Simulation summary

r2SCAN+rVV10 with HSE06 band edges predicts that a N-for-O substitution in F₂OPt (space group Pca2₁) (equilibrated with the crystal's decomposition phases) has an E_form (EF at midgap) of 2.06 eV. r2SCAN with HSE06 band edges gives La on Ca's site in Ca3Cu2Zn2As4 (space group P-3m1) (site 1a at 0 0 0, in the growth that favours it most) an E_form (EF at midgap) of 0.90 eV. r2SCAN+rVV10 with HSE06 band edges gives a H interstitial defect in CdCu₂GeSTe₃ (space group Cm) (under the most favorable growth conditions for the defect) (remark: further charges may be stable) an E_form (EF at midgap) of 1.65 eV. r2SCAN+rVV10 with HSE06 band edges predicts that an O-for-Sb substitution in AlSb₃Sr₃ (space group Cmce) (Wyckoff position 8f (0, 0.21, 0.39), at the chemical potential limit most favorable to the defect) has an E_form (EF at midgap) of 1.91 eV.